compound & case & method & nearest-neighbour B–W spacing (minimum) [Å] & Bader partial charge on the B solute [e] & expansion normal to the boundary relative to the clean boundary [Å] \\
\hline
B at the Σ9 (221)[1$\bar{1}$0] symmetric tilt grain boundary in bcc W & on W sites, solute coverage 1.11 atoms/nm² & r2SCAN meta-GGA & 2.26 & -1.02 & -0.10 \\